r²SCANh run on BaCa7Nb16O32 in Cm finished: net magnetic moment μ = 0.00 μB/atom
r2SCAN run on scandium indium oxide (Sc₂In₄O₉) in P3̄c1, No. 165, (011̄2) surface finished: surface formation energy = 1.31 J/m²
HSE06 run on calcium magnesium oxide (CaMgO₂) in Pnma, No. 62 finished: computed Eg (direct) = 4.98 eV
r²SCAN+rVV10 run on CdZr6N4 in Cmcm finished: bulk modulus B = 190 GPa
r2SCAN run on molybdenum aluminum germanide (Mo₂AlGe₃) in P1, No. 1, point defect V_Mo[0], Mo-rich conditions finished: E_form = 1.98 eV
the study of a defect (r²SCAN+rVV10, against HSE06's band edges) run on silver magnesium gallium telluride (AgMg₂GaTe₄) in I4̄2m, No. 121, point defect Zn_Ga finished: defect formation energy (DFE) with EF at the center of the band gap, under defect-favoring growth conditions = 0.16 eV
r2SCAN run on palladium silicide (Pd₅Si) in C2/m, No. 12 finished: shear elastic modulus = 47 GPa, Young's modulus E = 129 GPa
r²SCAN+rVV10 run on CuBa₂O₂Cl (101̄7) in R3̄m, No. 166 finished: surface formation energy = 0.58 J/m²
DD-r²SCANH with spin-orbit coupling run on Mg7HgCd8Te8Se8 in P1 finished: computed E_gap = 1.81 eV
r2SCAN run on Ti₃GeN in Pm3̄m, No. 221 finished: bulk modulus B = 161 GPa
r²SCAN+rVV10 run on SrAu₂In₂ intermetallic in Pnma, No. 62 finished: calculated density = 9.71 g cm⁻³, E_hull (compound itself excluded from the hull) = -12 meV/atom, E_coh per atom = 3.60 eV atom⁻¹, electronic DOS g(EF) = 0.43 per eV per atom
the study of doping limits (r²SCAN, against HSE06's band edges) run on silver magnesium aluminum sulfide (AgMg₂AlS₄) in I4̄2m, No. 121 finished: CBM energy minus n-type Fermi-level pinning energy = 1.12 eV, p-type doping limit relative to the valence band maximum = 0.74 eV
HSE06 run on Y2MoO5 in Pnma finished: maximum on-site magnetic moment = 1.13 μB, net magnetization = 0.00 T, energy advantage of parallel spin alignment over the best alternative arrangement = -9 meV per magnetic atom
r2SCAN run on Ta₅Rh intermetallic in C2/m, No. 12, (001) surface (remark: on the Ta side of (001), with the saddle 0.76 eV below the gas) finished: energy barrier for dissociating gaseous H₂O on the surface (r²SCAN) = 0.00 eV
r²SCAN, without spin-orbit coupling, averaged at 300 K, over all directions run on chalcopyrite SnMgP₂ finished: average effective mass of holes = 0.62 m0
r²SCAN+rVV10 run on rhodium indium silicide (Rh₂InSi) in P4/mmm, No. 123 finished: bulk modulus B = 199 GPa